Calculated properties

formula	space group	system	method	remark	mean density of states in a window of roughly ±0.2 eV centred on E$_F$ [states/eV per atom]
Ba$_2$Ag$_2$CoO$_2$Se$_2$(100) surface	I4/mmm	d$_{slab}$ = 8.1 Å	DFT (PBEsol)	doubtful	0.302